crystal; system; functional; remark; log10 of the elementary-step rate per free surface site in s⁻¹ from the gas at p = 1 Torr and T = 25 °C; log10 of the elementary-step rate per free surface site in s⁻¹ from the gas at p = 1 Torr and T = 250 °C; log10 of the elementary-step rate per free surface site in s⁻¹ from the gas at p = 1 Torr and T = 600 °C
Si(100)-2×1 with the dangling bond of every dimer atom saturated by one F; "etch step (*Si)2(*SiF)SiF + HF(g) → (*Si)(*SiF)SiF2 + *SiH (HF breaking the Si-Si back bond; biaxially strained by -2%), A_cell = 1.14 nm²"; transition-state theory on RPBE//r²SCAN+rVV10; r2SCAN+rVV10 missed its lab check on barriers; -22.8; -11.8; -5.9